First-principles data

formula	symmetry	system	method	result	expt.
fcc iridium	-	external pressure of 12 GPa	PET-OMAD-S (machine-learned potential)	polycrystalline longitudinal elastic wave velocity v$_l$ 5.843 km s⁻¹; v$_t$ (polycrystal) 3.494 km s⁻¹; Θ$_D$ (elastic) 481.7 K	Ir (Fm-3m) at ambient pressure: longitudinal speed of sound 5.38 km/s (298 K), Debye temperature 420 K (calorimetric, limit T to 0 K); Ir (fcc, Fm-3m) at ambient pressure: transverse speed of sound 3050 m/s
2H-silicon carbide	P6$_3$mc	-	GFN1-xTB (tight binding)	lowest zone-centre optic mode frequency (negative when imaginary) 232.6 cm-1	-